First-principles data

Formula	Space group	Case	expt.	Theory	Remark	Static dielectric constant
Ge₄SSe₃	Cm, No. 8	-	-	DFT (PBEsol)	doubtful	17.4
CdSb2	Pna21	-	-	DFT (PBEsol)	doubtful	15.9
KNbS₃	R-3, No. 148	-	-	DFT (PBEsol)	doubtful	13.9
Ge₄S₄SeTe	P1, No. 1	-	-	r2SCAN meta-GGA	-	7.4
CuO₄VZn	Cmcm, No. 63	-	-	DFT (PBEsol)	-	16.5
Al₄As₄CdTe	R3m, No. 160	-	-	DFT (PBEsol)	doubtful	12.2
cristobalite-type NOP	I2₁2₁2₁, No. 24	-	-	DFT (PBEsol)	-	6.3
Li₂Pb₂Se₃	C2/m, No. 12	-	-	DFT (PBEsol)	doubtful	39.1
InGaAl2P4	Cm	-3% biaxial strain in the (001) plane	-	DFT (PBEsol)	-	11.7
InMg₂NaS₂Se₂	Fmm2, No. 42	-	-	DFT (PBEsol)	-	7.4
CdGaInSe₂Te₂	C2, No. 5	at 4 GPa	-	r2SCAN+D4	-	10.8
2H-ScCuO2	P63/mmc	-	-	DFT (PBEsol)	-	13.5
H₆OsTh	R-3m, No. 166	ε_biax = +3% in the (10-10) plane	-	DFT (PBEsol)	-	53.1
Cd₂S₃SeZn₂	Cmm2, No. 35	uniaxial strain ∥ [010]: +1.2%	-	DFT (PBEsol)	doubtful	10.0
FH₂K₃	P-3m1, No. 164	-	-	r2SCAN meta-GGA	-	6.5
BaHfLi₂O₄	I-42m, No. 121	-	-	DFT (PBEsol)	-	10.7
Al₂BGaP₄	Amm2, No. 38	-	-	DFT (PBEsol)	doubtful	11.7
Li₂PRbS₂Se₂	Fmm2, No. 42	-	-	DFT (PBEsol)	-	7.9
AsAuO₂	P2₁/m, No. 11	-	-	DFT (PBEsol)	-	28.0
AsCs₂F₅O	I4mm, No. 107	-	-	r2SCAN+D3(BJ)-ATM	-	4.9
Ga₂PoS₄	I4/m, No. 87	-	-	r2SCAN+D3(BJ)	-	12.8
LiCd2InTe3Se	Cm	-	-	DFT (PBEsol)	doubtful	10.8
Li₂S₂SeSi	Cc, No. 9	-	-	DFT (PBEsol)	-	7.2
SeZn	P4₂/mnm, No. 136	-	SeZn (cubic, F-43m): static permittivity = 9.1 (300 K)	r2SCAN+D3(BJ)-ATM	-	8.8